aminated monoclinic HfO2(001) with surface densities of 3.8 bridging NH2/nm² and 3.8 bridging OH/nm², loss peak (mostly the symmetric N-H stretch of NH2 bonded to two Hf) in the infrared difference spectrum (after less before, reacting groups only, field normal to the surface, 20 cm-1 line width) of the step N-H* + HfCl4 → N-HfCl3* + HCl, 1.1 nm² cell / r²SCAN+rVV10 (remark: such values missed their lab check in r2SCAN+rVV10; the product may have lower forms) / band position (harmonic approximation): 3474 cm-1
InAs (indium arsenide) (F-43m), in compression along [110], other stresses relaxed / RPBE / true stress in compression at 0.8% strain: 0.53 GPa / true stress in compression at 2% strain: 1.36 GPa / true stress in compression at 4% strain: 2.83 GPa / true stress in compression at 6% strain: 4.43 GPa / true stress in compression at 8% strain: 6.05 GPa / true stress in compression at 10% strain: 7.86 GPa
a-GaZnO (Ga:Zn = 2:1), O atom (bonded to 2 Ga and 1 Zn at 1.86 to 1.97 Å), defect-free, quenched sample 6 / HSE06 on r²SCAN geometries (remark: such values missed their lab check; a learned potential made the glass) / C_Q(¹⁷O): 5.52 MHz
(100) silicon with a 2×1 dimer reconstruction and every dimer atom singly F-terminated, etch step (*Si)2(*SiF)SiF → the surface without it + SiF2(g) (SiF2 leaving, with its neighbour's F; doped with As; As in place of a subsurface Si, two bonds from the site), 1.18 nm² cell / HSE06-D3(BJ)//r²SCAN+rVV10 (remark: r2SCAN+rVV10 missed its lab check on desorption; for the first to leave a perfect terrace; for very heavy doping, and the dopant's effect is uncertain by about 0.1 eV; its electronic state is in doubt) / energy required to desorb the volatile reaction product: 0.36 eV
near-interface Si_C defect in SiO2/4H-SiC(1-100), 0.7 Å into the 4H-SiC from interface 1, at a site bonded to 4 Si / TASK (remark: one site in one model; includes a wider rearrangement of the stack; a charge may be bound only by the small cell; the same calculation in HSE06 missed its lab check) / Fermi level above the 4H-SiC VBM at which charge states +1 and 0 have equal formation energy: 0.30 eV
GaN (gallium nitride), aluminum-manganese pair (Al(Ga)–Mn(Ga)), charge +1, spin 3/2, about C1 symmetry, nucleus: Al with 4 N at 1.88 to 1.90 Å, part of the defect, 3.21 Å from the atom with the most spin / r²SCAN on HSE06 geometries (remark: the sign means little, as η is near 1) / ²⁷Al quadrupolar coupling constant: -1.59 MHz
dried non-crystalline SiO2 with strained, surface-exposed Si and free OH at an areal density of 1.4 nm⁻², Cl atom (bonded to Hf, and to Si of the surface; Cl-Hf 2.69 Å, Cl-surface Si 2.26 Å) of intact adsorbed HfCp2Cl2, coverage 0.69 per nm² / r²SCAN+rVV10 (remark: one small patch, and a learned potential made the glass; the surface is metastable, as it has a lower form) / z − z(top heavy atom of the adsorbate-free surface): 1.0 angstrom
a single Mo adatom at a B step (with a triangular microfacet) of Ag(111) / r²SCAN+rVV10 (remark: this method missed its lab check on metal adatoms; one such structure, met by chance) / E_ads (free-atom reference) after it has entered or rearranged the surface: -2.898 eV
β-Si3N4(0001) functionalized with NH2 at 6.0/nm² and NH at 6.0/nm², gain peak (mostly the symmetric N-H stretch of hydrogen-bonded NH2 bonded to Hf and Si) in the infrared difference spectrum (after less before, reacting groups only, field normal to the surface, 20 cm-1 line width) of the step N-HfCl3* + N2H4 → N-HfCl2(NHNH2)* + HCl (earlier: HfCl4 binds at N-H and loses Cl as HCl), 1.5 nm² cell / r²SCAN+rVV10 (remark: not checked against measurements; the product may have lower forms) / increase in infrared intensity per cell (equivalent single line of the same height): 9.5 km/mol
a parallel bilayer of Bi2SeTe2 in AbCaB AbCaB stacking, sites lettered from the bottom, anions in capitals / optB86b-vdW (remark: not checked against measurements) / interlayer C-mode frequency (rigid-layer approximation): 8.9 cm-1 / interlayer breathing mode frequency in the rigid-layer approximation: 18.4 cm-1
a-HfAl2O5, reaction Hf-O + NH3 → Hf-NH2 + H-O of one molecule with one Hf-O bond, at one 2.12 Å bond picked as typical, with the attacked Hf bonded to 6 O, and the leaving O to 2 Al and 1 Hf at angles of 117° and 132° to the bond, at the transition state / r²SCAN+rVV10 (remark: a learned potential made the glass; other bonds change too; the attacked bond doesn't fully break) / imaginary frequency ω_i of the unstable mode in an otherwise rigid glass: 106 cm-1 / d(Hf–O) between the attacked and leaving atoms: 2.13 angstrom / distance between the attacked Hf and the N of the molecule: 2.58 angstrom / separation between the incoming molecule's N and the transferred H: 1.75 angstrom / interatomic distance between the departing O and the migrating H: 0.98 angstrom
gaseous MoO(Me-amd)2, name: bis(N,N'-dimethylacetamidinato)oxomolybdenum / binary-encounter-Bethe (BEB) theory on G0W0 levels//ωB97X-D3(BJ) (remark: not checked against measurements) / electron-impact ionisation rate coefficient for Maxwellian electrons at kT = 2 eV: 2.7e-15 m³/s / electron-impact ionisation rate coefficient for Maxwellian electrons at kT = 3 eV: 1.4e-14 m³/s / electron-impact ionisation rate coefficient for Maxwellian electrons at kT = 5 eV: 6.7e-14 m³/s / electron-impact ionisation rate coefficient for Maxwellian electrons at kT = 10 eV: 3e-13 m³/s
cubic diamond (carbon), barium substitutional (Ba(C)), charge -2, no free-carrier scattering, 1e20 defects/cm³ / HSE06 (partly with r²SCAN force constants) + T-matrix and Boltzmann transport (remark: the same calculation in r2SCAN missed its lab check on dopants that give free carriers; from a small supercell, whose images affect the defect strongly) / lattice thermal conductivity reduction at 300 K: 84 % / additional thermal resistivity at 300 K: 2.0 m K/kW
protonolysis reaction HfCl3F(g) + HCl(g) → HfCl4(g) + HF(g) / CCSD(T)//ωB97X-D3(BJ) (remark: the same calculation in ωB97M-V missed its lab check on transition metals' reaction enthalpies) / enthalpy change of the reaction at 298 K: 20.6 kJ mol⁻¹
rupture of the Si–N linkage of the SiF2-NH moiety in a ring-shaped silicon nitride model cluster, SiF2NH(SiH2NH)3, by HF in water, 3 further explicit waters, etchant at 1 mol/L, associative path / ωB97M-V/C-PCM//B3LYP-D4 (remark: this method missed its lab check) / Gibbs free energy change for forming the third intermediate (adduct) from the isolated reactants at 25 °C: 11.6 kJ mol⁻¹ / relative Gibbs energy of intermediate 4 (adduct, 25 °C, separated reactants taken as zero): 12.6 kJ mol⁻¹ / Gibbs free energy of the fourth transition state (3 H transfers) relative to the separated reactants at 25 °C: 36.8 kJ mol⁻¹ / relative free energy ΔG of the adduct IM5 at 25 °C (separated reactants taken as zero): -51.7 kJ mol⁻¹ / free energy of TS5 (Si-N bond breaking) at 25 °C with respect to the separated reactants: -16.0 kJ mol⁻¹ / Gibbs free energy of the product complex relative to the separated reactants at 25 °C: -48.6 kJ mol⁻¹
sinoite (disilicon dinitride oxide), carbon dopant on a nitrogen site (C(N)), net spin 0 μB at charge +1 and 1 μB at charge 0 / r2SCAN (remark: a lower electronic state was found; one charge would lose its carrier to a band; this method missed its lab check) / ε(+/0) − E_v: -0.35 eV / E_c − ε(+/0): 5.98 eV
reaction Ti(CH3)2Cp2* → Ti(CH2)(CH3)Cp2* + H* on Si-terminated C54-TiSi2(111) precovered with 17.6 Ti per nm², 1.82 nm² cell / optB88-vdW//rev-vdW-DF2 (remark: the same calculation in rev-vdW-DF2 missed its lab check on clean surfaces' barriers; the program warned about an electronic state; it may split as it lands) / activation energy from the adsorbed reactant: 0.29 eV
reaction Mo(PhEt)2* → Mo(PhEt)* + PhEt* on Mo(111), PhEt: ethylbenzene / optB88-vdW//rev-vdW-DF2 (remark: this method puts whole depositions too far uphill; an adsorbate's ring lies on the surface, and has nearly left its metal) / reaction energy E_rxn, non-interacting separate adsorbates: -2.97 eV
oxygen vacancy near the a-La2O3/a-HfO2 interface, 5.2 Å into the amorphous HfO2 from interface 2, at a site bonded to 3 Hf / HSE06 (remark: one site in one model; includes a wider rearrangement of the stack; not converged with the cell's size; a lower structure may be missing; this method missed its lab check) / effective correlation energy U_eff at charge state +1: -0.44 eV
Ir(acac)3 adsorbed on Ir(111) precovered with 3.7 CO per nm², 1.61 nm² cell, acac: acetylacetonate / rev-vdW-DF2 / Bader net charge Q_ads: -0.30 e / adsorbate-induced work function change: -1.71 eV / highest unscaled harmonic adsorbate frequency ω_max: 3114 cm-1
the reaction Si3H8* → SiH3SiH2* + SiH3* on Ni-terminated δ-Ni2Si(100) (axes b < a < c) precovered with 5.7 Cl per nm², 1.05 nm² cell / harmonic transition-state theory on optB88-vdW//rev-vdW-DF2 (remark: the same calculation in rev-vdW-DF2 missed its lab check on clean surfaces' barriers; an adsorbed state may be short-lived; it may split as it lands; only an estimate, as no saddle converged) / log10 of the rate constant of the forward reaction in s⁻¹ at 200 °C: 2.7 / log10 of the rate constant of the forward reaction in s⁻¹ at 300 °C: 4.3 / log10 of the rate constant of the forward reaction in s⁻¹ at 400 °C: 5.5
h-boron nitride, carbon dopant on a boron site (C(B)), net spin 0 μB at charge +1 and 1 μB at charge 0 / r2SCAN (remark: such values missed their lab check) / Franck–Condon shift d_FC in charge state +1, from the geometry of charge state 0: 0.57 eV / dimensionless Huang–Rhys coupling constant S for the defect relaxing in charge state +1 from its charge 0 geometry: 5.2 / effective harmonic phonon energy of the q = +1 potential energy curve in the +1/0 configuration coordinate diagram: 97 meV / Franck–Condon shift d_FC in charge state 0, from the geometry of charge state +1: 0.41 eV / dimensionless Huang–Rhys coupling constant S for the defect relaxing in charge state 0 from its charge +1 geometry: 4.2 / effective harmonic phonon energy of the q = 0 potential energy curve in the +1/0 configuration coordinate diagram: 80 meV
hydroxylated anatase TiO2(001), with 4.7 terminal OH per nm², reaction O-H* + Ta(NMe2)5 → O-Ta(NMe2)4* + HNMe2 (first ligand exchange), 1.28 nm² cell / rev-vdW-DF2//r²SCAN+rVV10 (remark: not checked against measurements) / overall reaction energy, from separated reactants to separated products: -0.95 eV / energy of reaction from isolated reactants to isolated products, at the best site identified: -1.43 eV / reaction energy from separated reactants to adsorbed products, before desorption: -1.61 eV / energy cost of desorbing the gaseous product from the surface: 0.67 eV
Co(0001) slab, initially bare, with H surface coverage of 6.3 atoms per square nanometre, 0.63 nm² cell / r²SCAN+rVV10 / initial mean Bader charge of surface Co later bonded to 1 added H: -0.02 e / mean QTAIM (Bader) atomic charge of surface Co in the modified surface, 1 added H attached: 0.08 e / mean Co–Co back-bond length before modification, for back bonds that stay intact, surface Co bonded to 1 of the added H: 2.442 angstrom / d_bb(Co–Co), mean over intact back bonds, after modification, surface Co bonded to 1 added H: 2.447 angstrom